Li2Mg4GeAs2 (space group Imm2) was studied in r2SCAN, where its energy of formation equals -0.7 eV per atom. Ca2Mg15Ag2 (space group R-3m) was studied in r2SCAN, where its energy of formation equals 0.0 eV per atom.